First-principles data

Compound  Symmetry  Case  Functional  Remark  Result
LiWF6  Fm-3m  substitutional sodium on the lithium site (Na_Li), sublattice concentration 1/4  DFT-r2SCAN  -  avg. dopant–NN distance (6 neighbors) 2.201 Å
V2AlF9  P-3m1  Co substituting for V, 1 in 6  DFT-r2SCAN  doubtful: the run may have ended in a false, metastable or unconverged electronic or spin state  avg. dopant–NN distance (6 neighbors) 1.988 Å
MgS2O7  P-1  substitutional antimony on the magnesium site (Sb_Mg) (site 1 of 2), 25% Sb-doped  DFT-HSE06  -  avg. dopant–NN distance (6 neighbors) 2.554 Å; per-atom volume change ΔV/V_0 5.791 %
CuAl2O4 spinel  -  substitutional boron on the aluminum site (B_Al), sublattice concentration 1/16  DFT-r2SCAN  doubtful: the result may have an error that comes from the set-up or the analysis  avg. dopant–NN distance (6 neighbors) 1.864 Å
rock-salt GaTe  -  substitutional nitrogen on the tellurium site (N_Te), sublattice concentration 1/16  DFT-r2SCAN  -  avg. dopant–NN distance (6 neighbors) 2.739 Å; per-atom volume change ΔV/V_0 -1.367 %
Zr3Ti5N8  R-3m  substitutional bismuth on the zirconium site (Bi_Zr) (site 1 of 2), 16.7% Bi-doped  DFT-r2SCAN  -  avg. dopant–NN distance (6 neighbors) 2.958 Å; per-atom volume change ΔV/V_0 4.786 %
Cs2SnHgBr6  Fm-3m  substitutional indium on the tin site (In_Sn), sublattice concentration 1/4  DFT-r2SCAN  -  avg. dopant–NN distance (6 neighbors) 2.699 Å; per-atom volume change ΔV/V_0 -0.636 %
Ba3HfTi2O9  P-3m1  V substituting for Ti, 1 in 4  DFT-r2SCAN  doubtful: the cell's symmetry or starting geometry may have kept it from a lower structure  avg. dopant–NN distance (6 neighbors) 1.969 Å
Pb4CdTe5  C2/m  substitutional bismuth on the lead site (Bi_Pb) (site 2 of 2), sublattice concentration 1/12  DFT-PBEsol  -  avg. dopant–NN distance (6 neighbors) 3.155 Å; per-atom volume change ΔV/V_0 0.058 %
CaGe2O5  P-1  substitutional boron on the germanium site (B_Ge) (site 1 of 3), sublattice concentration 1/8  DFT-r2SCAN  doubtful: the result may have an error that comes from the set-up or the analysis  avg. dopant–NN distance (6 neighbors) 1.957 Å
Rb2VMnF6  Fm-3m  substitutional zirconium on the vanadium site (Zr_V), sublattice concentration 1/4  DFT-r2SCAN  doubtful: two programs disagree under PBEsol  avg. dopant–NN distance (6 neighbors) 2.185 Å
trigonal BaSi2  P-3m1  substitutional tantalum on the barium site (Ta_Ba), 16.7% Ta-doped  DFT-r2SCAN  -  avg. dopant–NN distance (6 neighbors) 2.749 Å; per-atom volume change ΔV/V_0 -1.457 %
MgSn4Se5  C2/m  Bi substituting for Sn (site 2 of 2), 1 in 12  DFT-r2SCAN  doubtful: a reported test of magnetic order or of stability may not show what is said of it  avg. dopant–NN distance (6 neighbors) 2.990 Å
TlGeVCl6  P312  Cd substituting for Tl, 25% Cd  DFT-PBEsol  doubtful: a label or description may not fit the structure that was computed  avg. dopant–NN distance (6 neighbors) 2.982 Å
LaTlI  -  substitutional strontium on the lanthanum site (Sr_La) in a sheet, sublattice concentration 1/8  DFT-r2SCAN  doubtful: a reported test of magnetic order or of stability may not show what is said of it  avg. dopant–NN distance (6 neighbors) 3.339 Å
Mg6SiO8  Fm-3m  Au substituting for Mg, 1 in 12  DFT-r2SCAN  -  avg. dopant–NN distance (6 neighbors) 2.249 Å; per-atom volume change ΔV/V_0 4.663 %
TiVO4  Pca2_1  substitutional iron on the vanadium site (Fe_V), sublattice concentration 1/8  DFT-HSE06  -  avg. dopant–NN distance (6 neighbors) 1.996 Å
AlSc4N5  R-3m  substitutional silicon on the nitrogen site (Si_N) (site 1 of 3), 6.67% Si-doped  DFT-r2SCAN  doubtful: the cells may differ in a second way, such as a distortion that only some of them made, so their differences needn't come from the stated change  avg. dopant–NN distance (6 neighbors) 2.526 Å
BaCu2O2  I4_1/amd  substitutional titanium on the barium site (Ti_Ba), 25% Ti-doped  DFT-r2SCAN  -  avg. dopant–NN distance (6 neighbors) 2.022 Å; per-atom volume change ΔV/V_0 -8.689 %
alpha-PbO2  Pbcn  substitutional carbon on the lead site (C_Pb), sublattice concentration 1/8  DFT-r2SCAN  -  avg. dopant–NN distance (6 neighbors) 1.865 Å; per-atom volume change ΔV/V_0 4.348 %
K2NiF4-type Ba2ZrO4  -  substitutional tungsten on the zirconium site (W_Zr), sublattice concentration 1/5  DFT-r2SCAN  doubtful: the run may have ended in a false, metastable or unconverged electronic or spin state  avg. dopant–NN distance (6 neighbors) 2.034 Å
Ca3PBr3  Pm-3m  substitutional copper on the calcium site (Cu_Ca), 16.7% Cu-doped  DFT-r2SCAN  -  avg. dopant–NN distance (6 neighbors) 2.904 Å; per-atom volume change ΔV/V_0 -1.423 %
Sn4AsSeS2  P2/m  I substituting for S (site 1 of 2), 1 in 8  DFT-r2SCAN  -  avg. dopant–NN distance (6 neighbors) 3.177 Å
Tl2MoO4  C2  substitutional cadmium on the thallium site (Cd_Tl) (6-fold site), sublattice concentration 1/8  DFT-r2SCAN  -  avg. dopant–NN distance (6 neighbors) 2.644 Å; per-atom volume change ΔV/V_0 1.028 %
NiAs-type TiSe  -  substitutional iron on the titanium site (Fe_Ti), sublattice concentration 1/18  DFT-r2SCAN  -  avg. dopant–NN distance (6 neighbors) 2.596 Å
AlNbO4  I41md  Hg substituting for Al, 1 in 6  DFT-r2SCAN  doubtful: a missing or small moment may come from starting with too little spin, or none  avg. dopant–NN distance (6 neighbors) 2.208 Å
Zr2TiMoC4  R3m  substitutional phosphorus on the carbon site (P_C) (next to 3 Mo and 3 Zr), sublattice concentration 1/16  DFT-r2SCAN  doubtful: the cell, or its vacuum, may be too small for this result  avg. dopant–NN distance (6 neighbors) 2.474 Å
Rb3GaF6  P-1  substitutional cadmium on the gallium site (Cd_Ga), sublattice concentration 1/4  DFT-r2SCAN  -  avg. dopant–NN distance (6 neighbors) 2.137 Å; per-atom volume change ΔV/V_0 1.072 %
tetragonal perovskite SrHfO3  -  substitutional yttrium on the hafnium site (Y_Hf), sublattice concentration 1/6  DFT-r2SCAN  doubtful: the cell's symmetry or starting geometry may have kept it from a lower structure  avg. dopant–NN distance (6 neighbors) 2.228 Å
MgMoF6  P-31c  substitutional vanadium on the molybdenum site, sublattice concentration 1/6  DFT-r2SCAN  doubtful: the run may have ended in a false, metastable or unconverged electronic or spin state  avg. dopant–NN distance (6 neighbors) 1.882 Å
hexagonal W2N3  -  substitutional fluorine on the nitrogen site (F_N) (6-fold site), 16.7% F-doped  r²SCAN+D3(BJ)  -  avg. dopant–NN distance (6 neighbors) 2.641 Å; per-atom volume change ΔV/V_0 6.655 %
CaPtF6  R-3  substitutional lutetium on the calcium site (Lu_Ca), sublattice concentration 1/4  DFT-r2SCAN  -  avg. dopant–NN distance (6 neighbors) 2.138 Å; per-atom volume change ΔV/V_0 0.696 %